Calculated properties

Cs2CrIF6 (I4/mmm, no. 139) | r²SCAN+U | nearest neighbours (Cr–F): 1.89 Å | nearest neighbours (I–F): 2.11 Å | nearest neighbours (Cs–F): 3.33 Å
high-BaSi2O5 | HSE | calculated least direct gap: 6.57 eV | calculated band gap with spin-orbit coupling: 6.57 eV
K4CaU3O12 (Im-3m) | r²SCAN shifted to the HSE06 gap | onset of direct absorption at 10 per μm: 4.39 eV | direct absorption at 589 nm: 0.00 per μm | efficiency of an ideal solar cell 0.5 μm thick by direct absorption: 0.0 %
Mn(BF4)F (C2/c, no. 15) | r²SCAN+U | electrons per atom (filled shells, Mn 3d): 5.1 | band centre from the valence band top (filled shells, Mn 3d): -1.89 eV | electrons per atom (filled shells, B 2p): 0.8 | band centre from the valence band top (filled shells, B 2p): -7.78 eV | electrons per atom (filled shells, F 2p): 5.6 | band centre from the valence band top (filled shells, F 2p): -5.09 eV
FrInTe (Cmcm, no. 63) | r²SCAN+rVV10 | permittivity at 633 nm (ε1): 7.1 | permittivity at 633 nm (ε2): 1.5
MgIr2Ge2 (P4/nmm, no. 129) | r²SCAN | width of hyperbolic range: 0.00 eV | mean interband ε2 from 800 to 2500 nm: 31
Zr3Ni8Zn (R3m, no. 160) | r²SCAN | colour CIELAB (L*): 81 | colour CIELAB (a*): 1 | colour CIELAB (b*): 3 | colour CIELAB (C*): 3
Sr2RhZrO6 (Fm-3m) | r²SCAN | unscreened plasma energy of free electrons: 2.03 eV | lowest plasmon: 0.97 eV | width of clear window above plasmon: 3.17 eV | sunlight absorbed by an opaque piece: 81 % | daylight through a 10 nm film: 89 % | mean interband ε2 from 800 to 2500 nm: 0.17